## rhombohedral Ba6Pt2Ag [No. 146]
r2SCAN meta-GGA results
elastic constant (C11): 25.8 GPa
elastic constant (C12): 10.5 GPa
elastic constant (C13): 11.5 GPa
elastic constant (C33): 32.9 GPa
elastic constant (C44): 9.0 GPa
elastic constant (C14): -0.5 GPa

## hexagonal Zr2Ta3Ir [No. 194]
r2SCAN meta-GGA results
remark: metallic, and in good metals electrons carry most of the heat
bulk over shear modulus: 2.30
longitudinal sound speed: 4.74 km/s
transverse sound speed: 2.48 km/s
mean sound speed: 2.78 km/s
Debye temperature: 308 K
minimum lattice thermal conductivity: 0.75 W/(m K)